Simulation summary

monoclinic In2ScAg3Te6 (space group C2, #5) by SevenNet-0 (machine-learned potential) => bulk modulus B 37 GPa
orthorhombic Rh2Mo (space group Immm, #71) by HSE => bulk modulus B 302 GPa
tetragonal In4V2Hf (space group I4/mmm, #139) by PET-OMAD-S (machine-learned potential) (remark: doubtful: the cell is unstable against strain in DFT) => bulk modulus B 115 GPa
InGa3As2Bi2 (space group Amm2) by PET-MAD-S 1.6 (machine-learned potential) => bulk modulus B 48 GPa
tetragonal AgTi2ZrN (space group P4/mmm, #123) by LDA => bulk modulus B 185 GPa
monoclinic Au2RbCsBr2F4 (space group Cm, #8) by r²SCAN (remark: doubtful: it relaxed to a cell whose proportions differ from the given one's by over 8%) => bulk modulus B 11 GPa
cubic Cu4CdCa (space group F-43m, #216) by GGA-PBEsol => bulk modulus B 98 GPa
monoclinic Al2InScN4 (space group C2/m, #12) by PET-OMat-S (machine-learned potential) => bulk modulus B 199 GPa